Calculated properties

r2SCAN+rVV10//rev-vdW-DF2 gives gaseous In2(C4H7O3)2(Me)4 in the saturated vapor over solid In2(C4H7O3)2(Me)4 (C4H7O3 has SMILES COC(=O)C(C)[O-]) (molecular crystal, space group P1, 1 formula unit per primitive cell) (remark: the same calculation in rev-vdW-DF2 missed its lab check on differences between like compounds; melting and decomposition are ignored; a very soft mode may overstate the entropy and pressure) a mole fraction in the saturated vapor at a total pressure of 1 Torr of 1. PBE0-D4//rev-vdW-DF2 predicts that gaseous AgC17H34O2P in the saturated vapor over solid Ag2(thd)2(PEt3)2 (molecular crystal, space group P-1, Z = 2 in the primitive cell) (remark: the same calculation in rev-vdW-DF2 missed its lab check on differences between like compounds; melting and decomposition are ignored; this method overstates metal-organics' vapor pressures, on average over tenfold; a very soft mode may overstate the entropy and pressure) has a mole fraction in the saturated vapor at a total pressure of 1 Torr of 1. r2SCAN+rVV10//rev-vdW-DF2 gives gaseous Mn2(C7H12N3)2(C5H5)2 in the saturated vapor over solid Mn2(C7H12N3)2(C5H5)2 (C7H12N3 has SMILES C1CN=C2[N-]CCCN2C1) (molecular crystal, space group P-1, Z = 1 in the primitive cell) (remark: the same calculation in rev-vdW-DF2 missed its lab check on differences between like compounds; melting and decomposition are ignored; the crystal's bond lengths may be wrong, to judge by measurements; a very soft mode may overstate the entropy and pressure) a mole fraction in the saturated vapor at a total pressure of 1 Torr of 0.63.